Simulation summary

formula  system  functional  remark  defect-induced initial-state S 2p CLS of a single atom at 3.8 Å from the centre of the defect [eV]  defect-induced initial-state O 1s CLS of a single atom at 3.9 Å from the centre of the defect [eV]
amorphous HfO2/monolayer WS2 stack  O dangling bond (backed by three Hf) (charge -1; 1.6 Å into the amorphous HfO2 from the interface; nearest its centre are O at 0.0 Å, Hf at 2.1 Å and Hf at 2.2 Å) in a stack  PBEsol on HSE06+D3(BJ) geometries  atoms' shifts narrowly missed their lab check; one small model of the interface  -0.16  -0.22